Calculated properties

Compound & Symmetry & System & Functional & Remark & Result & measured \\
\hline
Ba3Sc2S6 & R-3c, #167 & temperature: 300 & Boltzmann equation in the hybrid HSE06 & - & HSE06-BTE ⟨κl⟩ at 300 K 2.09 W/(m·K); HSE06 Boltzmann-transport lattice thermal conductivity κl along the poorest-conducting direction at 300 K 1.58 W/(m·K); κL anisotropy (max/min) at 300 K from the HSE06 phonon BTE 1.96; mode-averaged phonon linewidth normalized by frequency at 300 K with the HSE06 hybrid functional 2.8 %; fraction of the lattice thermal conductivity due to wave-like tunneling at 300 K with the HSE06 hybrid functional 15 % & - \\
ordered Mg0.2Zn0.8Se & P3m1, #156 & - & r2SCAN with the gap of HSE06, with independent particles & - & film extinction coefficient at 633 nm 0.00; optical constant n of the film at a wavelength of 633 nm 2.50 & - \\
WC-type MoC & - & spin-orbit: if heavy & phonons alone in r2SCAN, at 300 K & - & intrinsic (phonon-limited) resistivity ρe-ph at T = 300 K (r²SCAN plus SOC correction, if any) 8.43 μΩ-cm; electron mean free path at 300 K 22.5 nm & - \\
Ba7Bi8O24 & R32, #155 & - & r2SCAN+rVV10, for the best-conducting or the mean polarisation & - & first plasmon energy Ep (best-conducting or mean polarisation) 1.74 eV & - \\
(210) CaRhIr surface & P4_122, #91 & - & r2SCAN meta-GGA & - & work function φ 3.61 eV & - \\
GeS & R3m & - & HSE06 hybrid DFT & - & calculated electronic band gap 0.57 eV & GeS (orthorhombic): band gap 1.6 eV (indirect) \\
Hg2CdZnTe4 & I-42m & temperature: 600, bands: hse06, carriers: holes, doping: 19 & AMSET without the carriers' screening of phonons (r2SCAN's bands fitted to HSE06's, with spin-orbit coupling) & - & AMSET-calculated hole mobility μh at 600 K 29 cm²/(V s); AMSET hole mobility along the second-best axis at 600 K 28 cm²/(V s); POP share of the total hole scattering rate at 600 K (pure crystal) 95 %; Fröhlich scattering rate for holes in the pristine material at 600 K 118.0 per ps; AMSET carrier mobility at a p-type doping level of 10¹⁹ cm⁻³ and T = 600 K 27 cm²/(V s); p-type conductivity at p = 10¹⁹ cm⁻³ and 600 K (AMSET) 43 S/cm & - \\
Ti4OsIr6Al4 & P-43m & - & r2SCAN meta-GGA & - & total magnetic moment per atom 0.00 μ_B/atom & - \\
V4W5O25 & I-4, #82 & - & r2SCAN+U & without LO-TO splitting & highest optical phonon frequency at Γ 1068 1/cm & - \\
Al2Ge2O7 & P2/m, #10 & - & r2SCAN meta-GGA & - & modulus of rigidity 117 GPa; Young's modulus (Y) 298 GPa & - \\
Pb3AuSbS5 & Cm, #8 & - & rev-vdW-DF2 & - & total magnetic moment per atom 0.00 μ_B/atom & - \\
SrBiO2I & Pnma, #62 & gap: HSE06, wavelength: 193, period: 100, width: 30, height: 150 & Meep, on r2SCAN+rVV10 with the gap of HSE06 & - & wire grid polarizer contrast ratio at 193 nm 37.7 dB; TM transmittance of the wire-grid polarizer at 193 nm 26 % & - \\